Within DFT (PBEsol), cation-deficient rocksalt GaN with 12.5% Si and 4.17% compensating vacancies on the cation sublattice (zero pressure, one Ga40Si6N48 SQS) (remark: the same calculation in r2SCAN+rVV10 missed its lab check) is found to have an energy relative to the wurtzite phase of 735.5 meV per formula unit.

layered hexagonal (held flat) AlN with In on 25% of the cation sites, with the dopants filling adjacent basal planes in turn (stress-free, Al36In12N48 cell) was studied in r2SCAN meta-GGA (remark: not checked against measurements), where its energy relative to the wurtzite phase equals 393.2 meV per formula unit.

layered hexagonal (held flat) Al0.67Sc0.33N with compensating vacancies on 4.17% of the cation sites and compensating vacancies on 4.17% of the N sites (zero pressure, one Al30Sc16N46 SQS) was studied in r²SCAN+rVV10 (remark: not checked against measurements), where its energy relative to the wurtzite phase equals 48.3 meV per formula unit.

rocksalt-structured Al0.67Sc0.33N with substitutional Gd at a cation fraction of 8.33% (zero pressure, one Al28Sc16Gd4N48 SQS) was studied in HSE06 on r²SCAN+rVV10 geometries (remark: the same calculation in r2SCAN+rVV10 missed its lab check), where its energy relative to the wurtzite phase equals 173.6 meV per formula unit.

rock-salt GaN co-doped with 4.17 at.% Zn and 4.17 at.% Ti (cation basis) (zero pressure, one Ga44Zn2Ti2N48 SQS) was studied in DFT (PBEsol) (remark: the same calculation in r2SCAN+rVV10 missed its lab check), where its energy relative to the wurtzite phase equals 783.4 meV per formula unit.

Within r²SCAN+rVV10, rock salt Al0.67Sc0.33N with Lu on 16.7% of the cation sites (stress-free, one quasi-random Al24Sc16Lu8N48 cell) (remark: this method missed its lab check) is found to have an energy relative to the wurtzite phase of 51.9 meV per formula unit.

Within HSE06 on r²SCAN+rVV10 geometries, cubic zinc-blende ZnO with 25% of the cations substituted by Mg (zero pressure, one Zn36Mg12O48 SQS) (remark: not checked against measurements) is found to have an energy relative to the wurtzite phase of 30.0 meV per formula unit.

NaCl-type Al0.75Sc0.25N with beryllium substituting for 12.5% of the cations and charge-balancing vacancies at 4.17% of the nitrogen positions (zero pressure, one Al30Sc12Be6N46 SQS) was studied in DFT-LDA (remark: the same calculation in r2SCAN+rVV10 missed its lab check), where its energy relative to the wurtzite phase equals 35.8 meV per formula unit.